Simulation summary

amorphous HfO2 surface with an OH density of 6.7 nm⁻², reaction Hf(NMe2)4 → HfC8H24N4(H)* (in which the surface's O-H bond parts, with what it took from the surface in brackets; Hf(NMe2)4 = tetrakis(dimethylamido)hafnium) at a full inhibitor layer of benzotriazole (bound by benzotriazole + OH* → C6H4N3* + H2O; 4.2 per nm²), cell footprint 1.19 nm² by ωB97M-V//r2SCAN+rVV10 (remark: not checked against measurements; a product has no bond to the surface, and might desorb; includes a rearrangement of the surface; one patch of a glass that a learned potential made; other bonds change too; the inhibitors move aside, over an unknown barrier) → E(adsorbed products) − E(separated reactants) -1.14 eV